First-principles data

DFT (PBE) predicts that L12 Pt3Al (in the unit cell of Pt3Ni) (remark: without LO-TO splitting) has a highest-frequency Γ mode without LO–TO splitting of 227 cm-1.
DFT (r2SCAN) gives Fe2CoPt (R3m) (remark: doubtful: it includes the strain energy of another functional's geometry) an enthalpy of formation of -0.06 eV/atom.
PET-MAD-S 1.6 (machine-learned potential) predicts that Ge9Si (R3m, #160) has an elastic modulus C44 of 34.02 GPa.
optB88-vdW predicts that Pb4S2SeTe (Pm) has a bulk modulus B0 of 32 GPa.
optB88-vdW predicts that Ge3N4 (germanium nitride) (P31c, #159) (remark: doubtful: it includes the strain energy of another functional's geometry) has an enthalpy of formation of -0.13 eV/atom. In experiments on Ge3N4 (phase not stated), the formation enthalpy is -15.7 kcal/mol, or -0.0973 eV/atom (298 K).
MACE-MPA-0 (machine-learned potential) gives Mg4SeTe3 (P-4m2, #115) a lowest optical phonon frequency at Γ (imaginary shown as negative) of 43.75 cm-1.
DFT (r2SCAN) predicts that MoSi2-type OsAl2 (biaxially strained by -0.8% in the (001) plane) has a lowest optical phonon frequency at Γ (imaginary shown as negative) of 262.0 cm-1.
PET-OMat-S (machine-learned potential) gives ZrGe4SiN8 (C2/m, #12) a bulk modulus B0 of 195 GPa.